DFT-PBEsol gives Ti4Si3Ge (P2/m) (-0.8% uniaxial deformation along [001]) a volume of 15 Å^3/atom.
BLYP gives Bi2TiAlO6 (P4/mmm) an electronic DOS in a window of about ±0.2 eV centered on the Fermi energy of 0.304 states/eV per atom.
PBE+D3(BJ) predicts that CdSn3Cu2O6 (P4mm) ((001) biaxial strain, ε = -0.75%) has a theoretical band gap of 0.0 eV.
DFT-PBEsol gives CdInAlO4 (R3m) ((0001) biaxial strain, ε = +1.5%) a volume of 12 Å^3/atom.
rev-vdW-DF2 predicts that WCS (C2/m) has an electronic DOS in a window of about ±0.2 eV centered on the Fermi energy of 0.406 states/eV per atom.
DFT-PBE gives GeSi3O8 (C2/m) a conduction-band effective mass of 0.40 m₀.
DFT-PBE predicts that CdHgIn2Al2O8 (Pm) (-1.6% biaxial strain in the (001) plane) has a conduction-band effective mass of 0.19 m₀.
DFT-PBE gives Pt2Cu2Al (I4/mmm) an electronic DOS in a window of about ±0.2 eV centered on the Fermi energy of 0.217 states/eV per atom.